LC-ωPBE-D3(BJ)/SMD//B3LYP-D4 predicts that the reaction Si(OH)F2-OSi(OH)3 + HF + HCl (aq, Si-O cleavage, SiO2 cluster model) (3 further explicit waters, etchant at 1 mol/L, its parts already together, associative path) (remark: this method missed its lab check) has a Gibbs energy barrier at 25 °C (largest rise from the reactants or any minimum reached first) of 40.4 kJ/mol and a log10 of the Eyring rate per bond in s⁻¹ (25 °C, 1 mol/L of preassociated etchant) of 5.7.

r²SCAN on r²SCAN+rVV10 geometries gives a surface O atom (bonded to 2 Hf, and to Al of the adsorbate; 0.7 Å below the adsorbate-free surface's top heavy atom) beside the adsorbed product of the step O-H* + AlMe3 → O-AlMe2* + CH4 on (-111)-oriented monoclinic HfO2 after surface hydroxylation (2.3 × 10¹⁴ terminal and 2.3 × 10¹⁴ bridging OH groups/cm²) (coverage 0.76 per nm²) (remark: the product may have lower forms) a Bader charge of O (ground state) of -1.43 e and a Bader charge of O (with the core hole, counting its charge) of -0.85 e.